orthorhombic Tl2CuCoCl6 (Cmc2_1) by r2SCAN+U -> magnetization M 0.0 μ_B/atom
Li$_{2}$SSe$_{3}$Ta$_{2}$ (#156) by DFT (r2SCAN) -> magnetization M 0.0 μ_B/atom
H$_{3}$KV (#194) by DFT (r2SCAN) -> magnetization M 0.0 μ_B/atom
SiH3F (Cmc21) by rev-vdW-DF2 -> magnetization M 0.0 μ_B/atom
monoclinic GdPt2Ge2 (C2/m) by DFT (r2SCAN) -> magnetization M 0.0 μ_B/atom
CsMgNpS$_{3}$ (#63) by DFT (r2SCAN) -> magnetization M 0.7 μ_B/atom
C$_{6}$ClFPb (#1) by r2SCAN+rVV10 -> magnetization M 0.0 μ_B/atom
L21 MnRh$_{2}$Ti by r2SCAN+rVV10 -> magnetization M 1.2 μ_B/atom
ordered Ta$_{1.5}$Nb$_{0.5}$S (#99) by r2SCAN+rVV10 -> magnetization M 0.0 μ_B/atom
AuPTe$_{4}$Tl$_{2}$ (#121) by r2SCAN+rVV10 -> magnetization M 0.0 μ_B/atom
AsMn$_{4}$RbSe$_{3}$ (#38) by DFT (r2SCAN) -> magnetization M 0.0 μ_B/atom
AlLa$_{3}$O (#221) by DFT (PBE) -> magnetization M 0.0 μ_B/atom
FeSc$_{2}$Si$_{2}$ (#127) by DFT (r2SCAN) -> magnetization M 0.0 μ_B/atom
Be$_{2}$NiO$_{10}$Si$_{2}$Yb$_{2}$ (#14) by r2SCAN+U (remark: the magnetic order is undecided) -> magnetization M 0.0 μ_B/atom
S$_{4}$SiSr$_{2}$ (#40) by DFT (PBE) -> magnetization M 0.0 μ_B/atom
CaGa$_{2}$N$_{4}$Si (#31) by DFT (PBE) -> magnetization M 0.0 μ_B/atom
Na$_{2}$PdTe (#164) by r2SCAN+rVV10 -> magnetization M 0.0 μ_B/atom
lithium pertechnetate (#227) by DFT (r2SCAN) -> magnetization M 0.0 μ_B/atom
potassium perchlorate (#42) by DFT (PBE) -> magnetization M 0.0 μ_B/atom
RbCaCl3 (Pnma) by DFT (r2SCAN) -> magnetization M 0.0 μ_B/atom
FeNiSe$_{2}$ (#51) by r2SCAN+rVV10 -> magnetization M 0.0 μ_B/atom
BaMnP$_{2}$Zn (#131) by DFT (r2SCAN) -> magnetization M 0.0 μ_B/atom
Ag$_{2}$Li$_{10}$O$_{7}$ (#119) by DFT (r2SCAN) -> magnetization M 0.0 μ_B/atom
trirutile-type Li2MoF6 (P42/mnm) by r2SCAN+U (remark: the magnetic order is undecided) -> magnetization M 0.2 μ_B/atom
Ba$_{3}$Ni$_{4}$Sb$_{6}$ (#12) by DFT (PBE) -> magnetization M 0.0 μ_B/atom
BaCa3Si2O8 (P-3m1) by DFT (r2SCAN) -> magnetization M 0.0 μ_B/atom
MnNi$_{3}$ (#139) by DFT (r2SCAN) -> magnetization M 1.4 μ_B/atom; vs observed: MnNi3 (Cu3Au type (L1_2), Pm-3m): saturation moment per atom = 1.02 μB
Fe$_{2}$Mg$_{2}$O$_{5}$ (#63) by r2SCAN+rVV10 -> magnetization M 0.0 μ_B/atom
TiNbC (Cmmm) by DFT (r2SCAN) -> magnetization M 0.0 μ_B/atom
Mg$_{7}$Si$_{3}$Te (#160) by DFT (r2SCAN) -> magnetization M 0.0 μ_B/atom
Li$_{5}$O$_{6}$Pt (#12) by DFT (r2SCAN) -> magnetization M 0.0 μ_B/atom
SnGeSe2 (Pmc21) by r2SCAN+rVV10 -> magnetization M 0.0 μ_B/atom